Simulation summary

Calculations on the gas-phase formation of Ti(CH3O)(CH3)Cl2 and HCl from Ti(CH3)Cl3 and CH3OH by protonolysis with CCSD(T)//ωB97X-D3(BJ) (remark: the same calculation in ωB97M-V missed its lab check on activation energies; its basis overbinds saddles with such heavy atoms, so the barrier is probably too low) yield a ΔH‡ (298 K, singlet path, vs. separated reactants) of 16.9 kJ/mol.
Calculations on Ge substituting for Al next to interstitial N in aluminum nitride (charge -2, Cs symmetry, local vibrational mode: the highest of 2, mostly of atoms other than the defect's N) with r2SCAN yield a harmonic vibrational frequency of 1046 cm⁻¹, a harmonic frequency ω with nitrogen-15 substituted for the defect's nitrogen-14 atom of 1043 cm⁻¹ and a harmonic vibrational wavenumber after ¹⁴N → ¹⁵N isotopic substitution of one N atom 2.38 Å from the defect's N of 1021 cm⁻¹.
With DD-r²SCAN, we obtain for F substituting for O next to a F interstitial in IGZO (P2/m) (ordered cations, at the O site with nearest neighbours 2 Ga + 2 Zn (d_avg = 1.99 Å), spin moment 1 μB in the +1 charge state and 0 μB in the 0 charge state) (remark: from an extrapolated curve; such values missed their lab check) a reorganization energy in charge state +1, from the optimized geometry of charge state 0 of 1.18 eV and a mean number of phonons emitted (Huang–Rhys factor) on relaxing in charge state +1 from the charge 0 geometry of 44.
With r2SCAN, we obtain for a Si-centred dangling bond with mixed Si₂Ge back-bonding near SiO2 on Si-strained Si0.75Ge0.25(110) (0.8 Å into the Si0.75Ge0.25 from interface 2, total charge +1, reaction: Si-H + H on an anion → bare Si + H2) (remark: one path at one site in one model; the H2 is bound to the site; the reactants have a lower arrangement; the same calculation in HSE06 missed its lab check) an energy of the initial configuration referenced to the lone neutral dangling bond, a free H2 molecule and a hole at the Si0.75Ge0.25 VBM of 0.13 eV.
With HSE06 on r²SCAN geometries, we obtain for a Ga atom (bonded to 4 O; 2.33 Å from the defect) at interstitial H (charge -1; as a hydroxyl; nearest metals Ga at 2.3 Å, Zn at 2.4 Å, Ga at 2.5 Å, Ga at 2.5 Å and Zn at 2.7 Å) in amorphous gallium-zinc oxide (2:1 Ga:Zn) (remark: such values missed their lab check; a learned potential made the glass; metals trap two of the electrons; includes a lasting rearrangement of the glass) a ⁷¹Ga quadrupole coupling C_Q (eQV_zz/h) of 21.0 MHz.
With r²SCAN molecular dynamics, we obtain for one impact of a neutral 25 eV Ar atom on (-111)-oriented hydroxylated monoclinic HfO2 with 2.3 terminal OH per nm² and 2.3 bridging OH per nm² (incident along the surface normal, on a trajectory passing 0.89 Å from the O atom 1.8 Å below the top and 1.97 Å from the O atom 1.3 Å below the top, substrate at 0 K) (remark: not checked against measurements; the total energy wasn't well conserved; one trajectory, not a mean) an E_kin(reflected Ar) of 2.92 eV and an E_f/E_i of the scattered Ar of 11.7 %.
With RPBE//rev-vdW-DF2, we obtain for the reaction Rh(C2H4)2(acac)* → Rh(C2H4)(acac)* + C2H4* on Rh(211) precovered with 7.9 NH per nm² (1.78 nm² cell, acac: acetylacetonate) (remark: a lower path, on which other bonds change too, may exist; the reactant is unbound in this method, so this means little) an activation energy from the adsorbed reactant of 1.75 eV.
Calculations on CH2CHC* → CHCHC* + H* on Ir(100) with optB88-vdW//rev-vdW-DF2 (remark: not checked against measurements) yield a reaction energy with each species adsorbed separately of -0.14 eV.
Calculations on an O atom (neighbours In at 2.06 Å (which has 5 O), In at 2.10 Å (5 O), In at 2.17 Å (5 O); 2.54 Å from the defect) at an O vacancy (charge 0; the missing O was bonded to 3 In and 1 Ga; nearest metals Ga at 1.5 Å, In at 2.2 Å, In at 2.2 Å, In at 2.8 Å and In at 3.6 Å) in a-InGaZnO (In:Ga:Zn = 10:1:1) (1 eV line broadening, absolute energy scale set by the measured peak of ZnO) with LAK with a full core hole on r²SCAN geometries (remark: not checked against measurements; a learned potential made the glass; the structure isn't a minimum in HSE06; includes a lasting rearrangement of the glass) yield an O K-edge XANES peak height (absolute cross section, peak 1 of 4) of 0.77 Mb, a maximum cross-section σ_max of O K-edge absorption peak 2 of 4 of 0.68 Mb, an oxygen K-edge X-ray absorption cross section at peak 3 of 4 of 0.60 Mb and a cross section at the 4th of 4 maxima in the O K-edge XANES of 0.37 Mb.
Calculations on interstitial O in amorphous In-Zn oxide (In:Zn = 5:1) (at a site where it rests at charge 0 as a peroxide ion, with O bonded to Zn at 1.98 Å, Zn at 2.05 Å, In at 2.22 Å, and O bonded to Zn at 2.01 Å, In at 2.42 Å, In at 2.44 Å, Fermi level at the conduction band minimum, against ½O2) with r2SCAN (remark: a learned potential made the glass; not checked against measurements, and a related check on crystals missed; one site in one model; includes a lasting rearrangement of the glass) yield an E_form, charge state -2 of -0.42 eV.
Calculations on an ordered monolayer of the alcohol C10H5F17O (R-OH → RO* + ½ H2, R = 1H,1H,2H,2H-perfluorodecyl) on unmodified ruthenium (0001) (3.17 molecules/nm², 2 per cell) with rev-vdW-DF2 (remark: this kind of calculation missed its lab check; such changes were mostly too negative) yield a Φ_coated − Φ_uncoated of 0.02 eV.
Calculations on an In atom (bonded to 5 O; 3.78 Å from the defect) at an O vacancy (charge 0; the missing O was bonded to 2 In and 1 Ga; nearest metals In at 1.7 Å, In at 1.9 Å, Ga at 2.0 Å, In at 3.6 Å and In at 3.8 Å) in amorphous indium-gallium oxide (2:1 In:Ga) with r2SCAN (remark: such values missed their lab check, which had only other elements; a learned potential made the glass) yield a C_Q (e²qQ/h) of ¹¹⁵In of 284 MHz and a quadrupolar asymmetry parameter η_Q of 0.39.
With r2SCAN, we obtain for an In atom (bonded to 6 O at 2.07 to 2.29 Å) (the lower in coupling of 2 such) in a-InGaZnO (In:Ga:Zn = 3:2:1) (pristine, quenched model 5) (remark: such values missed their lab check, which had only other elements; a learned potential made the glass) a C_Q (e²qQ/h) of ¹¹⁵In of -269 MHz and a quadrupolar asymmetry parameter η_Q of 0.39.
Calculations on a normal Si-Si bond near the SiO2/Si0.5Ge0.5(001) interface (relaxed Si0.5Ge0.5) (0.7 Å into the Si0.5Ge0.5 from interface 2, total charge +1, reaction: Si-H-Si → Si-Si + H on a nearby anion) with HSE06 + transition-state theory with a kT/h prefactor (remark: one path at one site in one model; the products have a lower arrangement; not checked against measurements) yield a base-10 logarithm of the reverse rate constant (s⁻¹) including zero-point energy at 125 °C of -2.9 and a base-10 logarithm of the reverse rate constant (s⁻¹) including zero-point energy at 400 °C of 3.8.
With RPBE//r²SCAN+rVV10, we obtain for the reaction 1/2 F2(g) → F(surface) on W(100) + 15.0 F/nm² (adsorbed on the bare surface) (in-plane supercell area: 0.80 nm2) (remark: r2SCAN+rVV10 missed its lab check; r2SCAN+rVV10's magnetism here may be an artefact) an average reaction energy from zero to this coverage of -3.79 eV and an avg. reaction energy, initial coverage 10.0 nm⁻², final coverage as stated of -2.83 eV.
Calculations on splitting of chemisorbed CH3CH2CH3 into adsorbed CH3CHCH3 and a hydrogen adatom on Al-terminated Ni2Al3(10-11) with harmonic transition-state theory on RPBE//rev-vdW-DF2 yield a log₁₀(k_−1/s⁻¹), reverse step, per site with θ = 1 for each reacting adsorbate, T = 300 °C of 1.0 and a reactive sticking coefficient at 300 °C (log10) of -14.0.
Calculations on tantalum-doped α-Ga2O3 (R-3c), 3.12% Ga-site substitution, 1.3×10²¹ cm⁻³ (periodic array of neutral dopants, undoped r2SCAN lattice, site symmetry 1, no SOC) with r2SCAN (remark: not checked against measurements; another form is close in energy, and other methods may prefer it) yield a lowest maj.-spin Ta d-level centroid in the CB, E − E_VBM of 4.12 eV, a lower band edge of the lowest majority-channel Ta d resonance in the conduction band with respect to the VBM of 4.10 eV, an E_top(lowest majority-spin Ta d, CB) − E_VBM of 4.13 eV, a fractional occupation of the lowest-energy majority-spin Ta d level in the CB of 100 % and a localization on Ta of the lowest majority-spin Ta d level in the CB of 75 %.
Calculations on a P atom (in PH2; bonded to 2 H, and to C of the surface) of reacted PH3 (split into PH2 (on C) and H (on Si)) on clean hexagonal 4H-SiC(11-20) (at a coverage of 0.93/nm²) with PBEsol ΔSCF on r²SCAN+rVV10 geometries (remark: its lab check passed, but had no case like this; other products may be lower) yield a binding energy E_b of the phosphorus 2p3/2 level with respect to the vacuum level of the surface without adsorbates (calibrated to one measured line) of 136.51 eV.
Calculations on the second intermediate in the aqueous cleavage of the Si-P bond of Si(OH)3-PH2 (a cluster model of phosphorus-doped silicon) by F⁻ (3 further explicit waters, etchant at 1 mol/L, associative path; at this point: with the bond broken and a new group on the center) with B3LYP-D4/C-PCM yield a r(Si–P_leaving) of 3.948 Å, an internuclear separation R(Si–F) of the new bond of 1.617 Å and an angle of the new bond relative to the bond to the leaving group of 152 °.
With PBEsol on r²SCAN geometries, we obtain for amorphous Ni55W45 with one W atom replaced by Pt (unweighted average over sites) (remark: the same calculation in r2SCAN missed its lab check; a learned potential made the glass; only 1 site gave a value; sites were chosen for an easy hop of the host's atom) an excess activation energy of vacancy-mediated hopping over W's own (hop barrier difference less vacancy binding) of -0.52 eV.
Calculations on Mn substituting for Ta in anosovite-type tantalum(V) nitride (site 8f (6 × N, mean bond length 2.09 Å)) with HSE06 (remark: a lower state may be missing; this method missed its lab check on levels) yield an emission FWHM at 300 K for hole capture in charge state -2 of 0.52 eV.
Calculations on the reaction La* + Cl* + iPrOH(g) → La(OiPr)* + HCl(g) at a top La atom (originally bonded to 8 Cl) on LaCl3(10-10) (in-plane supercell area: 1.96 nm2) with ωB97M-V//r²SCAN+rVV10 (remark: not checked against measurements) yield a reaction energy for uptake of the ligand of 0.34 eV.
With LAK on r²SCAN geometries, we obtain for an O atom (bonded to 3 In and 1 Zn; 2.78 Å from the defect) at an O vacancy (charge +2; the missing O was bonded to 2 In and 2 Zn; nearest metals Zn at 2.1 Å, In at 2.4 Å, Zn at 2.5 Å, In at 2.7 Å and In at 3.2 Å) in amorphous indium-zinc oxide (2:1 In:Zn) (remark: such values missed their lab check; a learned potential made the glass; the sign means little, as η is near 1) an oxygen-17 quadrupolar coupling C_Q of 2.02 MHz.
Calculations on a N interstitial next to a missing Ru atom in Ru2Si (Pnma) (vacancy on the 4c Ru site whose nearest neighbor is Si at 2.44 Å, in a hole beside the vacant site) with RPBE (remark: not checked against measurements) yield a relative formation energy of N (most stable site = 0) under extreme Ru-rich conditions, at which a native defect forms at no energy cost of 0.95 eV, a relative formation energy of N (most stable site = 0) under extreme Si-rich conditions, at which a native defect forms at no energy cost of 0.30 eV and an E_f − E_f,min for N sites at mid-range chemical potentials of 0.63 eV.